Simulation summary

Calculations on W2Ni6Ru (C2/m) with r²SCAN yield an imaginary part of the interband dielectric function at 3 eV of 25 and an imaginary part of the interband dielectric function at 5 eV of 8.7.
With r²SCAN, we obtain for Pd2PtCu5 (I4/mmm) an imaginary part of the interband dielectric function at 3 eV of 10 and an imaginary part of the interband dielectric function at 5 eV of 5.2.
With r²SCAN, we obtain for CrMnFeGa (I$\bar{4}$m2, tetragonal) an imaginary part of the interband dielectric function at 0.5 eV of 42, an imaginary part of the interband dielectric function at 0.75 eV of 33, an imaginary part of the interband dielectric function at 1 eV of 29, an imaginary part of the interband dielectric function at 1.25 eV of 29, an imaginary part of the interband dielectric function at 1.5 eV of 31 and an imaginary part of the interband dielectric function at 2 eV of 28.
Calculations on Mg$_5$Rh$_2$ZnIn$_2$ (P4/mbm, tetragonal) with r²SCAN yield an imaginary part of the interband dielectric function at 0.5 eV of 96, an imaginary part of the interband dielectric function at 0.75 eV of 49, an imaginary part of the interband dielectric function at 1 eV of 40, an imaginary part of the interband dielectric function at 1.25 eV of 33, an imaginary part of the interband dielectric function at 1.5 eV of 24 and an imaginary part of the interband dielectric function at 2 eV of 18.
With r²SCAN, we obtain for Ti$_6$CoNi$_2$ (Amm2, orthorhombic) an imaginary part of the interband dielectric function at 3 eV of 24 and an imaginary part of the interband dielectric function at 5 eV of 7.7.
Calculations on Ni$_2$In$_2$Ga (Immm, orthorhombic) with r²SCAN yield an imaginary part of the interband dielectric function at 0.5 eV of 20, an imaginary part of the interband dielectric function at 0.75 eV of 13, an imaginary part of the interband dielectric function at 1 eV of 14, an imaginary part of the interband dielectric function at 1.25 eV of 18, an imaginary part of the interband dielectric function at 1.5 eV of 18 and an imaginary part of the interband dielectric function at 2 eV of 14.
Calculations on Ti5Ta5P6 (Amm2) with r²SCAN yield an imaginary part of the interband dielectric function at 3 eV of 18 and an imaginary part of the interband dielectric function at 5 eV of 11.
Calculations on PtAgAu2 (P4/mmm) with r²SCAN yield an imaginary part of the interband dielectric function at 0.5 eV of 27, an imaginary part of the interband dielectric function at 0.75 eV of 19, an imaginary part of the interband dielectric function at 1 eV of 18, an imaginary part of the interband dielectric function at 1.25 eV of 18, an imaginary part of the interband dielectric function at 1.5 eV of 17 and an imaginary part of the interband dielectric function at 2 eV of 15.
With r²SCAN, we obtain for Y$_2$Ni$_4$InSi$_3$ (P$\bar{4}$m2, tetragonal) an imaginary part of the interband dielectric function at 0.5 eV of 67, an imaginary part of the interband dielectric function at 0.75 eV of 35, an imaginary part of the interband dielectric function at 1 eV of 20, an imaginary part of the interband dielectric function at 1.25 eV of 15, an imaginary part of the interband dielectric function at 1.5 eV of 11 and an imaginary part of the interband dielectric function at 2 eV of 13.
Calculations on SrMnC (P4/nmm, tetragonal) with r2SCAN+rVV10 yield an imaginary part of the interband dielectric function at 0.5 eV of 45, an imaginary part of the interband dielectric function at 0.75 eV of 22, an imaginary part of the interband dielectric function at 1 eV of 21, an imaginary part of the interband dielectric function at 1.25 eV of 18, an imaginary part of the interband dielectric function at 1.5 eV of 16 and an imaginary part of the interband dielectric function at 2 eV of 9.8.
With r²SCAN, we obtain for Nd$_2$Tl (P6$_3$/mmc, hexagonal) an imaginary part of the interband dielectric function at 0.5 eV of 34, an imaginary part of the interband dielectric function at 0.75 eV of 34, an imaginary part of the interband dielectric function at 1 eV of 27, an imaginary part of the interband dielectric function at 1.25 eV of 28, an imaginary part of the interband dielectric function at 1.5 eV of 22 and an imaginary part of the interband dielectric function at 2 eV of 17.
With r2SCAN+rVV10, we obtain for SnTe$_5$ (P2/m, monoclinic) an imaginary part of the interband dielectric function at 0.5 eV of 78, an imaginary part of the interband dielectric function at 0.75 eV of 56, an imaginary part of the interband dielectric function at 1 eV of 43, an imaginary part of the interband dielectric function at 1.25 eV of 36, an imaginary part of the interband dielectric function at 1.5 eV of 43 and an imaginary part of the interband dielectric function at 2 eV of 40.
With r²SCAN, we obtain for LaIrIn$_5$ (P4/mmm, tetragonal) an imaginary part of the interband dielectric function at 3 eV of 12 and an imaginary part of the interband dielectric function at 5 eV of 8.5.
Calculations on Ta$_3$CuAl$_2$C (Fd$\bar{3}$m, cubic) with r²SCAN yield an imaginary part of the interband dielectric function at 3 eV of 14 and an imaginary part of the interband dielectric function at 5 eV of 11.
With r2SCAN+rVV10, we obtain for InTa$_2$Te$_4$ (Imm2, orthorhombic) an imaginary part of the interband dielectric function at 3 eV of 10 and an imaginary part of the interband dielectric function at 5 eV of 12.
Calculations on NiPSe (Pmn2$_1$, orthorhombic) with r²SCAN yield an imaginary part of the interband dielectric function at 0.5 eV of 46, an imaginary part of the interband dielectric function at 0.75 eV of 28, an imaginary part of the interband dielectric function at 1 eV of 21, an imaginary part of the interband dielectric function at 1.25 eV of 15, an imaginary part of the interband dielectric function at 1.5 eV of 15 and an imaginary part of the interband dielectric function at 2 eV of 15.